Calculated properties

| Formula | Space group | Functional | Result |
|---|---|---|---|
| KNaTeCl₆ | P312 | r²SCAN+rVV10 | shortest Te–Cl distance 2.56 Å; shortest Na–Cl distance 2.76 Å; shortest K–Cl distance 3.09 Å |
| CdTiGeO₅ | C2/c | r²SCAN | shortest Ge–O distance 1.75 Å; shortest Ti–O distance 1.90 Å; shortest Cd–O distance 2.26 Å |
| K2IrH6 | Fm-3m | r²SCAN | shortest Ir–H distance 1.68 Å; shortest K–H distance 2.92 Å |
| Ba4YNp3O12 | C2/m | r²SCAN+U | shortest Np–O distance 2.11 Å; shortest Y–O distance 2.25 Å; shortest Ba–O distance 2.68 Å |
| Ba₂Ca₃Sb₄ | P2₁/c | r²SCAN+rVV10 | NN Sb–Sb separation 2.96 Å; shortest Ca–Sb distance 3.03 Å; shortest Ba–Sb distance 3.36 Å |
| AmMoO4 | C2/c | r²SCAN+U | shortest Mo–O distance 1.86 Å; shortest Am–O distance 2.38 Å |
| VCoNiAl | F4̄3m | r²SCAN | shortest Co–Al distance 2.50 Å; shortest V–Co distance 2.50 Å; shortest V–Ni distance 2.50 Å |
| Zr₄MnBi | Pnma | r²SCAN | shortest Zr–Mn distance 2.67 Å; shortest Zr–Bi distance 3.02 Å |